Computed values

* conversion of the ring species cyclo[C(CH)CHCHCHCH]* to cyclo[C(C)CHCHCHCH]* with release of H* onto Ir(211): rev-vdW-DF2 C–H distance in the transition state, breaking bond 1.46 angstrom, magnitude of the imaginary frequency at the transition state in the rigid-slab approximation 799 cm-1, Q_ads^TS (Bader, net) -0.45 e, E_ZPE(TS) − E_ZPE(IS) -0.15 eV